compound	system	theory	remark	result
low-density a-InGaZnO4 (ρ = 4.75 g/cm³)	O atom (bonded to 4 Zn; 3.15 Å from the defect) at interstitial H (charge +1; as a hydroxyl; nearest metals Ga at 2.2 Å, Zn at 2.3 Å, Zn at 2.4 Å, In at 3.1 Å and Ga at 3.1 Å)	r2SCAN meta-GGA	such values missed their lab check; a learned potential made the glass; includes a lasting rearrangement of the glass	quadrupole coupling C_Q of ¹⁷O 2.30 MHz; field-gradient asymmetry η 0.15
CCHCHCHC(ads) → CCHCHCC(ads) + H(ads) on Al3Sc(111) with mixed Al/Sc termination	-	harmonic transition-state theory on optB88-vdW//rev-vdW-DF2	the same calculation in rev-vdW-DF2 missed its lab check on barriers; a much lower path may exist	log10 of the forward rate constant in s⁻¹ (200 °C) 1.2; log10 of the forward rate constant in s⁻¹ (300 °C) 3.3; log10 of the forward rate constant in s⁻¹ (400 °C) 4.8; log10 of the backward rate constant in s⁻¹ (300 °C, per site at unit coverages) 5.2